First-principles data

1. C2CoSc (P4/nmm): r2SCAN+rVV10 formation energy -0.37 eV/atom
2. Al2Mn3Th (P6/mmm): r²SCAN formation energy -0.25 eV/atom
3. CsHO3S (R3m): r²SCAN density 3.53 g/cm³, energy above competing phases 85 meV/atom, cohesive energy 3.95 eV/atom
4. FeGaIn2O6 (P-6m2): r2SCAN+U largest atomic moment 3.83 μB, magnetisation 0.00 T, lead of parallel spins over the best other order -191 meV per magnetic atom
5. ScCrF5 (P21/m): r2SCAN+U+rVV10 density 3.12 g/cm³, energy above competing phases 37 meV/atom
6. Co3OsZr2 (R-3m): r²SCAN largest atomic moment 1.57 μB, magnetisation 0.52 T, size of the spin polarisation at Fermi level 13 %, lead of parallel spins over the best other order 23 meV per magnetic atom
7. AuBi2Rb5 (R-3m): r2SCAN+rVV10 magnetic moment 0.00 μB/atom
8. IrS2Tl (R-3m): r2SCAN+rVV10 density 9.48 g/cm³, energy above competing phases 38 meV/atom, cohesive energy 4.44 eV/atom